Simulation summary

HSE06 ΔSCF on r²SCAN geometries run on GaP, antisite phosphorus on the gallium sublattice, charge 0, atom: P with 3 P at 2.22 Å, part of the defect (remark: such values missed their lab check, which had only other elements) finished: P 2p binding energy shift with respect to the pristine bulk = 1.35 eV
HSE06 ΔSCF on r²SCAN geometries run on beta-Si3N4 (space group P63/m), C on Si's site next to P on Si's site, charge -3, atom: P with 3 N at 1.53 to 1.72 Å and 1 C at 1.79 Å, part of the defect (remark: such values missed their lab check, which had only other elements) finished: P 2p core-level shift with respect to P_Si in the +1 charge state = -3.77 eV
HSE06 ΔSCF on r²SCAN geometries run on InP, boron on the indium site, charge 0, atom: P with 1 B at 2.08 Å and 3 In at 2.62 Å, 2.1 Å from the defect (remark: such values missed their lab check, which had only other elements; one k-point can split like atoms by about 0.3 eV) finished: P 2p binding energy shift with respect to the pristine bulk = 0.36 eV